compound, space group, system, functional, D(E) averaged from about 0.4 eV below to about 0.4 eV above E_F [states/eV per atom]
Ca2AgGa5, P21/m, "neutral C_i, periodic cell with 32 atoms", PBEsol, 0.318